First-principles data

* orthorhombic titanium disilicide in Fddd, #70, fluorine trapped by the titanium vacancy, F with 1 Si and 1 Ti neighbors, incl. vacancy formation, μ_F from HF with H2 released, μ_Ti from pure Ti: r²SCAN+rVV10 on rescaled r²SCAN geometries (remark: not checked against measurements) solution energy (without zero-point energy) 5.03 eV, solution energy (with zero-point energy from r2SCAN) 4.97 eV
* oxygen vacancy near the a-HfO2/a-In3GaZn2O8 interface, 1.2 Å into the amorphous In3GaZn2O8 from interface 1, total charge 0, reaction: the O vacancy + H2 → 2 H on its cations: HSE06 (remark: one path at one site in one model; not checked against measurements) forward barrier 1.08 eV, reverse barrier 1.53 eV, reaction energy (final less initial state) -0.45 eV
* hexagonal titanium in P63/mmc, #194, Pd substituting for Ti at the unstable stacking fault for 1/3[-12-10] slip on (10-10): r2SCAN (remark: this method probably overstates the magnetism) magnetic moment of Pd (on the site nearest the fault plane) 0.04 μB, magnetic moment of Pd (far from the fault) 0.00 μB
* wurtzite indium mononitride, Ga(In), defect conc. 1E20/cm³, charge 0: PBEsol (partly with r²SCAN force constants) + T-matrix and Boltzmann transport (remark: the same calculation in r2SCAN missed its lab check; the host's gap nearly or wholly closes in this functional) mean phonon-defect scattering rate from the force-constant change alone (0.5 THz) 0.0044 ns⁻¹, mean phonon-defect scattering rate from the force-constant change alone (1 THz) 0.072 ns⁻¹, mean phonon-defect scattering rate from the force-constant change alone (1.5 THz) 0.40 ns⁻¹, mean phonon-defect scattering rate from the force-constant change alone (2 THz) 1.5 ns⁻¹, mean phonon-defect scattering rate from the force-constant change alone (3 THz) 17 ns⁻¹, mean phonon-defect scattering rate from the force-constant change alone (4 THz) 14 ns⁻¹
* an adlayer of atomic Si on Si-terminated PtSi(011) (axes b < a < c), 1.58 nm² cell: r²SCAN+rVV10//rev-vdW-DF2 (remark: not checked against measurements; the surface itself rearranges; lies above a mixture of thinner and denser layers in rev-vdW-DF2) mean formation energy per adsorbate (7.6 per nm², against SiH4(g) and H2(g)) -0.07 eV
* dissociative electron attachment to gas-phase ZrCl4(THF) yielding Cl⁻ and ZrCl3(THF), thf: tetrahydrofuran: r²SCAN-D4//ωB97X-D3(BJ) (remark: not checked against measurements) thermochemical threshold energy at 0 K 1.23 eV
* Ta4N3 in I4/mmm, Ru migration by the vacancy mechanism, an ordered alloy, on Ta's site, paired with a vacancy of Ta: optB86b-vdW on r²SCAN geometries (remark: not checked against measurements) solute-vacancy binding energy (positive if they attract) 0.08 eV
* gas-phase dissociation CF3NO⁺ → CF2NO⁺ (much stretched) + F, parent molecule: trifluoronitrosomethane: ωB97M-V//ωB97X-D3(BJ) (remark: not checked against measurements; a ground state's spin is unsure; DFT may falsely share the charge between the ion's pieces) dissociation energy at 0 K 3.98 eV